DFT results

| Compound | Symmetry | System | Functional | Remark | Result |
|---|---|---|---|---|---|
| zircon (ZrSiO4) | - | lanthanum incorporated on the zirconium sublattice neighboring fluorine incorporated on the oxygen sublattice, charge state 0 | r²SCAN | - | Bader charge of O (mean over 2 atoms 3.4 Å from the defect's centre) -1.50 e; Bader charge of O (mean over 3 atoms 3.5 Å from the defect's centre) -1.49 e |
| 4H-SiC | P6_3mc | oxygen incorporated on the carbon sublattice neighboring gallium incorporated on the silicon sublattice, 4H polytype, charge -1, on the C site with 4 Si at 1.89 Å and the Si site with 4 C at 1.89 to 1.90 Å, atom: O with 2 Si at 1.67 to 1.68 Å and 1 Ga at 2.25 Å, part of the defect | r²SCAN | - | Bader charge of O (ground state) -1.67 e |
| hydroxylated anatase TiO2(001) surface (4.7 terminal OH/nm²) | - | O atom (in CHO2; bonded to C, and to Ti of the surface; one of 2 alike) of the adsorbed product of the step OH* + HCOOH → O2CH* + H2O, at a coverage of 0.78/nm² | r²SCAN on r²SCAN+rVV10 geometries | the real surface's full reconstruction is left out; the product may have lower forms | Bader charge of O (ground state) -1.22 e; Bader charge of O (with the core hole, counting its charge) -0.71 e; adsorbate's gain of Bader electrons with the core hole (which overstates the charge transfer) 0.25; range of the initial-state O 1s shifts over the like atoms (highest less lowest) 0.05 eV |
| wurtzite ZnO | P6_3mc | aluminum incorporated on the zinc sublattice neighboring silver incorporated on the zinc sublattice, charge 0, atom: O with 1 Al at 1.74 Å, 2 Zn at 1.97 to 1.98 Å and 1 Ag at 2.37 Å, 1.7 Å from the defect | r²SCAN | - | Bader charge of O (ground state) -1.43 e; change in the Bader charge of O (from the perfect crystal) -0.16 e |